Task: estimate the rev-vdW-DF2 result for the elementary step NH3* + F* ⟶ NH2* + HF* on F-precovered Mo(110) at 10.7 F per nm² (1.12 nm² cell) (remark: this method missed its lab check on clean surfaces' barriers; an adsorbed state may be short-lived; the layer has a lower arrangement that the search missed; the layer rearranges into a higher form than its reference, and a lower one may exist).
Answer: reverse activation energy relative to the separately adsorbed products 0.42 eV